Calculated properties

HSE06 predicts that AsNO (Cc) (on the lattice of PNO) has an average distance from each atom to its closest neighbor of 1.714 Å and a ⟨d⟩ from the As site to its 4 NNs of 1.723 Å.
r2SCAN gives tetragonal Al2CaRu (P4/mmm) (on the lattice of CaRuGa2) an average distance from each atom to its closest neighbor of 2.735 Å and a ⟨d⟩ from the Al site to its 5 NNs of 2.600 Å.
HSE06 gives monoclinic HgSeTe4Zn4 (Cm) (+1.5% biaxial strain in the (001) plane, other dimensions held) an average distance from each atom to its closest neighbor of 2.633 Å, a minimum distance from Te to its nearest neighbors of 2.674 Å and a d_max from Te to its first coordination shell of 2.848 Å.
PBEsol predicts that Au2In (I4/mmm) has an average distance from each atom to its closest neighbor of 2.820 Å, a unit-cell parameter a of 3.638 Å, a c of 8.480 Å and a ⟨d⟩ from the In site to its 14 NNs of 3.122 Å.
PBEsol predicts that rhombohedral InRhTe2 (R-3m) (on the lattice of AuRhTe2) has an average distance from each atom to its closest neighbor of 2.606 Å and a ⟨d⟩ from the In site to its 2 NNs of 2.674 Å.
r2SCAN predicts that tetragonal FeIn3 (P4_2/mnm) (on the lattice of RuIn3) has an average distance from each atom to its closest neighbor of 2.700 Å and a ⟨d⟩ from the Fe site to its 9 NNs of 2.732 Å.
HSE06 predicts that triclinic As2BeP2Sn2Zn (P1) (on the lattice of BeZnGe2P2As2) has an average distance from each atom to its closest neighbor of 2.222 Å and a ⟨d⟩ from the Sn site to its 4 NNs of 2.487 Å.
r2SCAN predicts that tetragonal AlSi2 (P4/mmm) (on the lattice of Ga2Al) has an average distance from each atom to its closest neighbor of 2.624 Å and a ⟨d⟩ from the Si site to its 9 NNs of 2.807 Å.
r2SCAN predicts that orthorhombic As2Bi2Ga3In (Amm2) (on the lattice of InGa3As2Sb2) has an average distance from each atom to its closest neighbor of 2.545 Å and a ⟨d⟩ from the Bi site to its 4 NNs of 2.695 Å.
r2SCAN gives orthorhombic CuPt (Pmmn) (on the lattice of PtPd) an average distance from each atom to its closest neighbor of 2.710 Å and a ⟨d⟩ from the Cu site to its 12 NNs of 2.764 Å.
r2SCAN gives monoclinic CaK2Te4Zn2 (C2/m) (on the lattice of K2CaCd2Te4) an average distance from each atom to its closest neighbor of 2.939 Å and a ⟨d⟩ from the Zn site to its 4 NNs of 2.733 Å.
HSE06 predicts that rhombohedral AsB5PSb3 (R3m) (+1.5% biaxial strain in the (10-10) plane, other dimensions held) has an average distance from each atom to its closest neighbor of 2.121 Å, a minimum distance from B to its nearest neighbors of 1.958 Å and a d_max from B to its first coordination shell of 2.310 Å.
r2SCAN gives ZrCu2Cd (Fm-3m) (on the lattice of ZrCu2Ga) an average distance from each atom to its closest neighbor of 2.676 Å and a ⟨d⟩ from the Cd site to its 8 NNs of 2.676 Å.
r2SCAN predicts that tetragonal GaIn2PSb2 (P-4m2) (on the lattice of In2GaAsSb2) has an average distance from each atom to its closest neighbor of 2.674 Å and a ⟨d⟩ from the P site to its 4 NNs of 2.637 Å.
r2SCAN predicts that monoclinic Nb2O6Sn (C2/c) (-4.5% biaxial strain in the (001) plane, other dimensions held) has an average distance from each atom to its closest neighbor of 1.892 Å, a minimum distance from Sn to its nearest neighbors of 2.133 Å and a d_max from Sn to its first coordination shell of 2.322 Å.
r2SCAN gives monoclinic MgNaO2Rb (C2/c) (+3% biaxial strain in the (001) plane, other dimensions held) an average distance from each atom to its closest neighbor of 2.283 Å, a minimum distance from Rb to its nearest neighbors of 3.001 Å and a d_max from Rb to its first coordination shell of 3.345 Å.